{"compound": "Zr3MoN4", "space_group": "P-6m2", "method": "r2SCAN meta-GGA", "density of states within about 0.2 eV of the Fermi level [states/eV per atom]": 0.525}
{"compound": "Zr2NbCN2(010) slab", "space_group": "Imm2", "system": "film thickness 4.5 Å", "method": "DFT (PBEsol)", "remark": "doubtful", "density of states within about 0.2 eV of the Fermi level [states/eV per atom]": 0.449}
{"compound": "NiAs-type NiBi(10-10) slab", "system": "film thickness 14.5 Å", "method": "PBE+rVV10L", "density of states within about 0.2 eV of the Fermi level [states/eV per atom]": 0.791}
{"compound": "FeBiSbTe4", "space_group": "R3m", "method": "optB88-vdW", "density of states within about 0.2 eV of the Fermi level [states/eV per atom]": 0.685, "spin polarisation near the Fermi level [%]": -70.02, "largest spin moment on one atom [μB]": 3.232}